First-principles data

We ran PBE on GePdTa (P4/nmm) and found that its density of states within about 0.2 eV of the Fermi level is 0.678 states/eV per atom.